Calculated properties

Formula; Symmetry; Case; Method; Result
CGe2Si2; No. 160; -; r2SCAN+rVV10; density of states within about 0.2 eV of the Fermi level 0.118 states/eV per atom
GaAs (gallium arsenide); -; [001] axis strained uniaxially by +1.5%; WC; "energy relative to the unstrained cell 1.245 meV/atom; uniaxial stress, positive in tension 1.179 GPa"